Ge(110) surface with all other sites capped by H, band of the Ge-H stretch of GeH bonded to three Ge (2 modes per cell) at the reacting site after the step SiH2Cl2(g) → SiHCl2* + H* (at two bonded surface atoms (bare Ge and bare Ge)), 1.4 nm² supercell / r²SCAN+rVV10 (remark: the product may have lower forms) / intensity-weighted average harmonic wavenumber: 2062 1/cm / Morse estimate of the anharmonic vibrational wave number: 1982 1/cm / harmonic wavenumber after deuteration (H → D): 1468 1/cm
corundum (Al2O3), Mg(Al)–H(i) center, charge 0, C1 symmetry, local vibrational mode: the 3rd highest of 3, a bend or wag of H across its bond to O / r2SCAN / mode frequency (harmonic): 1040 1/cm / ¹⁸O-labelled mode wavenumber in the harmonic approximation (label replacing one ¹⁶O at 1.00 Å from the H of the defect): 1035 1/cm
AlN(10-10), with one F on each top Al and one H on each top N, band of the N-H stretch of weakly hydrogen-bonded NH bonded to three Al (6 modes per cell), 0.9 nm² supercell / PBEsol / intensity-weighted average harmonic wavenumber: 3264 1/cm
β-Si3N4(0001) functionalized with NH2 at 6.0/nm² and NH at 6.0/nm², band of the antisymmetric deformation of CH3 bonded to Si (6 modes per cell) at the reacting site after the step N-H* + SiMe3Cl → N-SiMe3* + HCl, 1.5 nm² supercell / r²SCAN+rVV10 (remark: such values missed their lab check in r2SCAN+rVV10; the product may have lower forms) / intensity-weighted average harmonic wavenumber: 1449 1/cm / harmonic wavenumber after deuteration (H → D): 1046 1/cm
a-Ta2O5 surface at a coverage of 4.7 OH/nm², band of the bend of OH bonded to Ta (mixed with the Ta-O stretch of OH bonded to Ta; the 3rd highest in wavenumber of 3 such; one mode per cell), 1.3 nm² supercell / r²SCAN+rVV10 (remark: such values missed their lab check in r2SCAN+rVV10; one small patch, and a learned potential made the glass; less sure, as it couples to atoms that were held) / harmonic normal-mode frequency: 539 1/cm / harmonic wavenumber after deuteration (H → D): 415 1/cm
hydroxylated (101) face of α-cristobalite SiO2 with 4.9 OH nm⁻² present as single silanols, band of the rock of CH3 bonded to N (mixed with the rock of CH3 bonded to C; rock of CH2 bonded to C and N; the higher in wavenumber of 2 such; 3 modes per cell) at the reacting site after the step O-H* + Hf(NEtMe)4 → O-Hf(NEtMe)3* + HNEtMe, 1.6 nm² supercell / r²SCAN+rVV10 (remark: such values missed their lab check in r2SCAN+rVV10; the product may have lower forms) / intensity-weighted average harmonic wavenumber: 1242 1/cm / harmonic wavenumber after deuteration (H → D): 1118 1/cm
gaseous IrClBr2⁻, doublet, anion of: dibromochloroiridium / ωB97X-D3(BJ) (remark: a ground state's spin is unsure) / ω_harm (mode 1 of 6, numbered by increasing wavenumber): 57 1/cm / ω_harm (mode 2 of 6, numbered by increasing wavenumber): 70 1/cm / ω_harm (mode 3 of 6, numbered by increasing wavenumber): 110 1/cm / ω_harm (mode 4 of 6, numbered by increasing wavenumber): 238 1/cm / ω_harm (mode 5 of 6, numbered by increasing wavenumber): 276 1/cm / ω_harm (mode 6 of 6, numbered by increasing wavenumber): 345 1/cm
zinc-blende GaAs (F-43m), As on Ga's site next to Be on Ga's site, charge -1, Cs symmetry, local vibrational mode: the 2nd highest of 3 / RPBE at r²SCAN's lattice / harmonic wavenumber for a supercell of 64 lattice sites with single-k-point sampling: 521 1/cm
(2×1) reconstruction of clean Si(001), gain peak (mostly the Si-H stretch of SiH bonded to Ge and two Si) in the infrared difference spectrum (after less before, reacting groups only, field normal to the surface, 20 cm-1 line width) of the step SiH3CH3(g) → SiH2CH3* + H* (at the two atoms of one dimer (bare Si and bare Ge)), 2.4 nm² supercell / r²SCAN+rVV10 (remark: the product may have lower forms) / harmonic normal-mode frequency: 2159 1/cm
gaseous SiCl(SH)⁻, doublet, anion of: chloro(sulfanyl)silicon / ωB97X-D3(BJ) / ω_harm (mode 1 of 6, numbered by increasing wavenumber): 135 1/cm / ω_harm (mode 2 of 6, numbered by increasing wavenumber): 205 1/cm / ω_harm (mode 3 of 6, numbered by increasing wavenumber): 371 1/cm / ω_harm (mode 4 of 6, numbered by increasing wavenumber): 408 1/cm / ω_harm (mode 5 of 6, numbered by increasing wavenumber): 627 1/cm / ω_harm (mode 6 of 6, numbered by increasing wavenumber): 2698 1/cm
hydroxylated monoclinic ZrO2(-111), with 2.3 terminal OH, 2.3 bridging OH and 2.3 H2O per nm², band of the Zr-O stretch of OH bonded to Zr (3 modes per cell), 1.3 nm² cell / rev-vdW-DF2 (remark: such values missed their lab check in r2SCAN+rVV10; less sure, as it couples to atoms that were held) / intensity-weighted average harmonic wavenumber: 464 1/cm
zinc-blende Si0.5Ge0.5, Si(i) center, an ordered alloy, charge 0, C1 symmetry, local vibrational mode: the 3rd highest of 4, in a phonon gap / PBEsol at r²SCAN's lattice (remark: its lab check passed, but had no case like this) / harmonic wavenumber for a supercell of 64 lattice sites with single-k-point sampling: 300 1/cm
GaN, B(Ga)–F(N) center, charge +2, Cs symmetry, local vibrational mode: the 9th highest of 9, in a phonon gap / r2SCAN (remark: its lab check passed, but had no case like this) / mode frequency (harmonic): 413 1/cm / mode wavenumber in the harmonic approximation (defect B as B-10 rather than B-11): 416 1/cm
ZnTe, N(Te)–H(i) center, charge 0, C3v symmetry, local vibrational mode: the highest of 5, mainly a stretch of N-H / RPBE at r²SCAN's lattice / harmonic wavenumber for a supercell of 64 lattice sites with single-k-point sampling: 3319 1/cm
bare Ru(0001), band of the C-H stretch of CH bonded to two C and Ru (the higher in wavenumber of 2 such; 3 modes per cell) at the reacting site after the step aniline → NHPh* + H* (aniline dissociates at a bond to H), 1.0 nm² cell / r²SCAN+rVV10 (remark: such values missed their lab check in r2SCAN+rVV10; the product may have lower forms) / intensity-weighted average harmonic wavenumber: 3133 1/cm / Morse estimate of the anharmonic vibrational wave number: 3002 1/cm / harmonic wavenumber after deuteration (H → D): 2312 1/cm
monoclinic HfO2 (P2_1/c), Ca(Hf)–Si(Hf) center, charge -2, C1 symmetry, local vibrational mode: the 2nd highest of 2 / HSE06 at r²SCAN's lattice (remark: its lab check passed, but had no case like this; the structure may be metastable in r2SCAN) / mode frequency (harmonic): 878 1/cm